Computed values

pyrite-type lead dioxide (space group Pa-3), Ag_Pb, substitution level 1/8 / r2SCAN+rVV10 / total spin magnetic moment of the cell 0.969 μB / maximum local spin moment 0.332 μB
orthorhombic Co5Ir7 (space group Cmmm) / r2SCAN meta-GGA / speed of sound (longitudinal, polycrystalline) 5.033 km/s / isotropic aggregate V_S 2.622 km/s / Debye temperature from elastic wave velocities 372.1 K
pyrite-type GeN2(110), 9.9 Å thick film / TPSS / work function Φ 4.95 eV
monoclinic YAlNb2O8 (space group C2) / HLE16 / conduction-band effective mass 2.49 m₀